DFT results

- HfZr2NbN4 (space group P-6m2): DFT-PBEsol electronic DOS in a window of about ±0.2 eV centered on the Fermi energy 0.359 states/eV per atom, isotropic shear modulus μ (Hill approximation) 161.9 GPa, VRH Young's modulus 408.2 GPa, C11 523.4 GPa, C12 158.8 GPa, C13 161.0 GPa